When LiMnO₂ (lithium manganese dioxide) (No. 14) (pair: Li Mn) is calculated with PET-OMATPES, in a cluster expansion on structures that the potential relaxed and DFT didn't, the order–disorder transition temperature from an MLIP-based cluster expansion is 1420 K, the complete disordering temperature (MLIP-based cluster expansion) is 1446 K, the antisite fraction at 1000 K from an MLIP-based cluster expansion is 0.6 % and the chemical ordering energy from a cluster expansion fitted to a machine-learning potential is 57 meV per atom. When Cu₂MnZn (No. 225) (pair: Mn Zn) is calculated with PET-OMATPES, in a cluster expansion on structures that the potential relaxed and DFT didn't, the order–disorder transition temperature from an MLIP-based cluster expansion is 1360 K, the complete disordering temperature (MLIP-based cluster expansion) is 1490 K, the antisite fraction at 1000 K from an MLIP-based cluster expansion is 5.3 % and the chemical ordering energy from a cluster expansion fitted to a machine-learning potential is 36 meV per atom. When LiMnNiSi (No. 216) (pair: Li Mn) is calculated with PET-OMATPES, in a cluster expansion on structures that the potential relaxed and DFT didn't, the order–disorder transition temperature from an MLIP-based cluster expansion is 840 K, the antisite fraction at 1000 K from an MLIP-based cluster expansion is 23.8 % and the chemical ordering energy from a cluster expansion fitted to a machine-learning potential is 25 meV per atom. When CaVO2 (R-3m) (pair: Ca V) is calculated with PET-OMATPES, in a cluster expansion on structures that the potential relaxed and DFT didn't, the order–disorder transition temperature from an MLIP-based cluster expansion is 1098 K, the complete disordering temperature (MLIP-based cluster expansion) is 1119 K, the antisite fraction at 1000 K from an MLIP-based cluster expansion is 5.9 % and the chemical ordering energy from a cluster expansion fitted to a machine-learning potential is 36 meV per atom.